Computed values

| Formula | Symmetry | Method | Result |
|---|---|---|---|
| Sr4SbAt5 | C2/m | r²SCAN+rVV10 | average Bader charge of Sr 1.47 e; average Bader charge of Sb -2.00 e; average Bader charge of At -0.78 e |
| Cs2KBP2 | C2/m | r²SCAN+rVV10 | average Bader charge of Cs 0.75 e; average Bader charge of K 0.76 e; average Bader charge of B -1.06 e; average Bader charge of P -0.60 e |
| La6Bi2PTe3 | C2/m | r²SCAN+rVV10 | average Bader charge of La 1.55 e; average Bader charge of Bi -1.60 e; average Bader charge of P -1.95 e; average Bader charge of Te -1.38 e |
| Ta2CoRh | P4/mmm | r2SCAN meta-GGA | average Bader charge of Ta 0.96 e; average Bader charge of Co -0.82 e; average Bader charge of Rh -1.10 e |
| Sr2Zn | Pnma | r2SCAN meta-GGA | average Bader charge of Sr 1.11 e; average Bader charge of Zn -2.22 e |
| NaBa4Bi3O | I4/mcm | r²SCAN+rVV10 | average Bader charge of Na 0.80 e; average Bader charge of Ba 1.30 e; average Bader charge of Bi -1.51 e; average Bader charge of O -1.45 e |
| RbCuCl3 | C2/c | r²SCAN+U | average Bader charge of Rb 0.89 e; average Bader charge of Cu 1.01 e; average Bader charge of Cl -0.63 e |
| Ta4CoSi | I422 | r2SCAN meta-GGA | average Bader charge of Ta 0.68 e; average Bader charge of Co -1.33 e; average Bader charge of Si -1.38 e |